Formula & Space group & Functional & Calculated direct band gap [eV] & Calculated band gap with SOC [eV] & lab value \\
\hline
cubic As4Ga3In & P-43m & hybrid DFT (HSE06) & 1.00 & 0.87 & In0.25Ga0.75As (alloy, F-43m): band gap 1.18 eV (film, strained on GaAs, optical measurement) \\